Ga2AlB2P5 (Cm), (010) surface, 5.3 Å film
functional: r2SCAN+D4
computed minimum direct band gap: 0.369 eV

Zr6CoIn2 (P-62m), Mg substituting for In, 16.7% Mg
functional: LDA
mean density of states in a window of roughly ±0.4 eV centred on EF: 1.171 states/eV per atom

RhSrAs (No. 198), (001) face, 9.7 Å thick film
functional: PBEsol
E_surf: 1.07 J/m^2

Zn3Cu2AuHf3 (No. 189), (10-10) face, 6.0 Å thick film
functional: PBEsol
E_surf: 2.39 J/m^2

CaCo4In6 (I-42m), (100) surface, 9.9 Å film
functional: HSE06
mean density of states in a window of roughly ±0.2 eV centred on EF: 0.297 states/eV per atom
spin polarization around the Fermi energy: 23.34 %
largest atomic spin magnetic moment: 1.944 Bohr magnetons

barium nickelate (No. 186), Cs_Ba center, 1 in every 6 substituted
functional: PET-MAD-S 1.6+D3(BJ) (machine-learned potential)
remark: doubtful
ΔE_sub: 4.70 eV

InGe6Te8 (No. 148), nanosheet, layer count 1
functional: r2SCAN+rVV10
cleaving energy: 0.34 J/m^2

Sr3BaLiB3N6 (No. 166)
functional: r2SCAN
hole effective mass mh* harmonically averaged over directions: 0.790 mₑ

thortveitite-type zinc pyrovanadate
functional: PBEsol
remark: doubtful: two programs disagree under PBEsol
optical reflectivity at a wavelength of 589 nm: 27.82 %
k (193 nm): 1.641

RhYBC (No. 129)
functional: PBEsol
mean density of states in a window of roughly ±0.4 eV centred on EF: 0.456 states/eV per atom

BeZnSnGeP4 (I-4)
functional: r2SCAN
bulk modulus B: 82 GPa

Cs2K2CdP2 (R-3m), neutral Cs-on-K antisite, 49-atom cell, from the pure elements
functional: PET-MAD-S 1.6 (machine-learned potential)
formation enthalpy: 0.05 eV

W2Co4Si3Ge (No. 38)
functional: LDA
volume: 12.2 A^3/atom

RuMnNbTi, thin (110)-oriented layer, t ≈ 9 Å, outermost Mn atoms replaced with Ni
functional: PBEsol
work function Φ: 4.49 eV

Ti2MgC (No. 166), (11-20) face, 7.7 Å thick film
functional: PBEsol
work function Φ: 3.39 eV

CdZn3Zr8O2 (No. 1)
functional: r2SCAN
heat of formation: -0.98 eV per atom

Zn4MgCdTe6 (No. 8)
functional: SevenNet-l3i5+D3(BJ) (machine-learned potential)
volume: 30.2 A^3/atom

IrLaCa2 (No. 62), (010) face, 4.8 Å thick film
functional: HSE06
work function Φ: 2.46 eV

Cu2YSb2S2O4 (No. 139), Br_S center, 1 in every 8 substituted
functional: r2SCAN+SOC
mean density of states in a window of roughly ±0.4 eV centred on EF: 0.236 states/eV per atom

BiSbWO6 (No. 8)
functional: HSE06
computed bandgap energy: 2.37 eV

Pb6S5Se (No. 12)
functional: HSE06
volume: 27.0 A^3/atom

ordered Mg0.75Zn0.25O (No. 44), (100) face, 5.2 Å thick film
functional: vdW-DF-C09
E_vac − E_CBM: 2.64 eV

MgCa5 (No. 123)
functional: HSE06
computed bandgap energy: 0.00 eV

ZnPt6W (No. 123), V_W^0 center, 32-atom supercell, referenced to the pure elements
functional: r2SCAN+SOC
remark: doubtful: it includes the strain energy of another functional's geometry
formation enthalpy: 0.79 eV